Formula & Space group & System & Theory & Remark & Result \\
\hline
cubic BN & F4̄3m, no. 216 & shifted (110) antiphase boundary, after a lateral shift from the ideal structure & DFT-r2SCAN & not checked against measurements & fault energy 3022 mJ/m² \\
H at an interstitial site in amorphous In-Ga oxide (In:Ga = 2:1 at. ratio) & - & N = 180 atoms, sample 6 & HISS & a learned potential made the glass; the activation energy is too high, to judge by measurements & long-range migration barrier from the deepest site (charge +1) 1.51 eV \\
initially bare Mo(100), after adsorbing 2.5 N per nm² & - & reaction N(g) → N(surface), 0.79 nm² cell & rev-vdW-DF2//r²SCAN+rVV10 & r2SCAN+rVV10 missed its lab check; r2SCAN+rVV10's magnetism here may be an artefact & mean reaction energy (from zero up to this coverage) -7.67 eV \\
an O vacancy near the interface of Al2O3 on GaN(0001) & - & 0.8 Å into the amorphous Al2O3 from interface 1, the Ga face, (0001), of GaN against Al2O3, at a site bonded to 2 Al + 1 Ga & HISS & one site in one model; a metastable level in HSE06; a lower structure may be missing; the same calculation in HSE06 missed its lab check & transition level above valence band of GaN (+2/+1) 2.66 eV \\
amorphous Al₂O₃/amorphous InGaZn₄O₇ heterostructure & - & O atom (bonded to 2 Al at 1.68 to 1.69 Å with an angle of 131°; 3.0 Å into the amorphous Al2O3 from the interface) in a stack & DFT-HSE06 & one small model of the interface & intrinsic-atomic-orbital (IAO) charge of O (ground state) -0.95 e \\
gaseous YCp3(AsH3) & - & - & PBE0-D3(BJ) & - & shortest Y-C distance (centre to ligand) 2.670 Å; longest Y-C distance (centre to ligand) 2.728 Å; Y-As distance (centre to ligand) 2.972 Å; intrinsic atomic orbital charge on the central Y 1.07 e; Bader charge on the central Y 1.91 e \\
β-Ga₂O₃ & C2/m, no. 12 & Hf substitutional on Ga, octahedral Ga site, +1 charge state & HSE06 (partly with r²SCAN force constants) + T-matrix & not checked against measurements; the defect's scattering is probably a little low; a weak resonance can come from the cell's size & resonant phonon-scattering frequency 2.4 THz \\
gaseous Si(OH)⁺ & - & singlet, cation of: hydroxosilicon & ωB97X-D3(BJ) & - & zero-point energy 0.358 eV \\
amorphous 4:2:3 indium-gallium-zinc oxide & - & In atom (neighbours O at 2.07, 2.08, 2.11 and 2.21 Å; nearest metal In at 2.99 Å; 2.19 Å from the defect) at an O vacancy holding one H (charge 0; as H on metal; the missing O was bonded to 2 In and 1 Zn; nearest metals In at 1.8 Å, Zn at 2.0 Å, In at 2.2 Å, In at 3.5 Å and Ga at 3.5 Å) & DFT-r2SCAN & a learned potential made the glass; it may ionize in a larger cell; this form is never the stable one in HSE06 & net s spin on the atom (in its PAW sphere) 0.042 electrons; net p spin on the atom (in its PAW sphere) 0.034 electrons; net d spin on the atom (in its PAW sphere) 0.007 electrons \\
beta-Si₃N₄ & P6₃/m, no. 176 & O interstitial, charge -1, spin 1/2, about Cs symmetry, nucleus: N with 3 Si at 1.72 to 1.79 Å, 2.18 Å from the atom with the most spin & PBEsol on HSE06 geometries & this charge is never the stable one & isotropic ¹⁴N hyperfine coupling a 7.67 MHz; axial ¹⁴N hyperfine coupling b (A∥ = a + 2b) 12.3 MHz; quadrupole coupling eQVzz/h of ¹⁴N -0.92 MHz; net spin on the atom (in its Voronoi cell) 0.220 electrons \\
pair of neutral In and La atoms in vacuum & - & lowest-lying state found, measured from the free-atom dissociation limit & scalar-relativistic LDA & not checked against measurements & interaction energy (2.4 Å apart) -0.727 eV; interaction energy (2.6 Å apart) -1.642 eV; interaction energy (2.8 Å apart) -2.070 eV \\
amorphous phase of InGaZnO₄ (3 K/ps quench) & - & O atom (bonded to 2 In, 1 Ga and 1 Zn; 3.96 Å from the defect) at an O vacancy holding one H (charge +1; as H on metal; the missing O was bonded to 3 In and 1 Zn; nearest metals Zn at 2.0 Å, In at 2.0 Å, In at 2.7 Å, In at 3.1 Å and Ga at 3.3 Å) & DFT-r2SCAN & such values missed their lab check; a learned potential made the glass & quadrupole coupling C_Q of ¹⁷O 4.57 MHz; field-gradient asymmetry η 0.56 \\
cubic Pt & Fm3̄m, no. 225 & Cl hopping between interstitial positions, Cl in 6-fold Pt coordination at the rate-determining saddle point for three-dimensional diffusion & DFT-r2SCAN & run without spin, though r2SCAN would give the crystal moments; rough, from a coarse k-mesh & relaxation volume 26.3 Å³ \\
α-cristobalite SiO2(101) with 4.9 single silanols per nm² & - & butanethiol adsorbed, 1.63 nm² cell & transition-state theory on ωB97M-V//r²SCAN+rVV10 & not checked against measurements & Arrhenius activation energy of molecular desorption (250 °C) 0.56 eV; log10 of the rate constant of molecular desorption in s⁻¹ (150 °C) 10.8; log10 of the rate constant of molecular desorption in s⁻¹ (250 °C) 12.1; log10 of the rate constant of molecular desorption in s⁻¹ (350 °C) 12.9 \\
gas-phase dissociative electron attachment e⁻ + Si(SiMe3)Cl2 → SiCl2 + SiMe3⁻ & - & - & CCSD(T)//ωB97X-D3(BJ) & not checked against measurements & thermochemical threshold energy at 0 K 0.85 eV \\
intralayer N interstitial in free-standing monolayer 2H-MoSe₂ & - & - & dielectric-dependent range-separated hybrid r²SCAN & - & most stable charge with Fermi level in mid gap 0.00 e; highest stable charge 1 e; lowest stable charge -1 e \\